formula & symmetry & theory & electron effective mass m* [m0] \\
\hline
C$_{10}$H$_{12}$O$_4$ & P2$_1$, monoclinic & r²SCAN+rVV10 & 31.00 \\
cubic perovskite CaRbF$_3$ & - & DFT-r2SCAN & 0.52 \\
Ag$_3$Sm$_2$CsTe$_5$ & Cmcm, orthorhombic & r²SCAN+rVV10 & 0.53 \\
DyKSiS$_4$ & P2$_1$, monoclinic & DFT-r2SCAN & 1.40 \\